ZnSe grown at 1000 °C (anion share 0.31) with N at a doping level of 10^16.89 cm⁻³ | HSE (33% exact exchange) | acceptor level above the valence band maximum: 0.0820 eV
orthorhombic Ca2Si (Pnma, no. 62), (210) facet | r2SCAN+rVV10 | surface energy: 0.92 J/m2
Ag3Pd/Ag(111) surface (T = 25 °C) | RPBE energies in a Boltzmann average over cells with 0 to 3 CO | θ(CO): 0.25 ML
Ga4Zr3Sn4O20 (C2/m) | DFT-r2SCAN | net magnetic moment μ: 0.00 μB/atom
Li2CdGeSe4 (I-4) | r2SCAN+rVV10 | cell volume per atom: 24.5 Å^3/atom
Pb3Cu2Si2S8 (C2, no. 5) | r2SCAN+rVV10 | mass density: 5.19 g cm⁻³ | formation energy ΔEcp relative to the most competing phases: 41 meV/atom | atomisation energy per atom: 4.07 eV per atom
Nd4HfTi3O14 (R-3m) | DFT-r2SCAN | G-modulus: 101 GPa | elastic modulus: 259 GPa
Mo2BC (Cmcm, no. 63), compare: mixture | BEEF-vdW | formation energy calculated with the BEEF-vdW functional: -0.255 eV per atom | BEEF-vdW ensemble spread in E_form: 0.117 eV per atom | ensemble spread of the energy of decomposition into competing phases: 20 meV/atom | share of ensemble functionals that energetically favor it over the mixture of competing phases: 1 %
Hf2Pd5Au (P4/mmm, no. 123), (112) facet | PET-MAD, on a structure that it relaxed and DFT didn't | hydrogen adatom adsorption energy Ead predicted by an ML potential on its own relaxed structure: -0.54 eV | MLIP adsorption energy of CO (MLIP-relaxed structure): -1.24 eV | ΔE_ads(H) − ΔE_ads(CO) (MLIP energies, MLIP-relaxed geometry): 0.71 eV
Y3Si5 contact to 3 × 10²⁰ cm⁻³ doped Si with La first and 3/3 Ga in atomic plane 1 | DFT-PBE | ideal work of adhesion: 2.28 J/m2
AcPd (Cmcm, no. 63) | r2SCAN+rVV10 | cell volume per atom: 27.8 Å^3/atom
Cs3InI4 (R3m, no. 160), treated as non-magnetic | r2SCAN+rVV10 | ΔEf: -1.46 eV per atom